Q: What does r2SCAN meta-GGA give for Cu7Se4 [Pnma] (temperature: 600, phases: crystal)?
A: The mean atomic volume of the crystalline phase from first-principles MD at 600 K is 17.88 Å³/atom.